DFT results

Within r2SCAN+U, NiTiTeO₆ [P3̄1c, trigonal] is found to have a magnetic moment of 0.00 μB/atom.